| Formula | Case | Functional | Remark | Change in the ferromagnetic slab's spin magnetic moment on monolayer formation [μB per molecule] |
|---|---|---|---|---|
| bare Co(0001) | ordered monolayer of the alkyne C6H10 (R-C≡CH → RCC* + ½ H2, R = butyl), 5.44 molecules per nm², 2 per cell | rev-vdW-DF2 | not checked against measurements; uncertain by about 0.2 μB | -1.7 |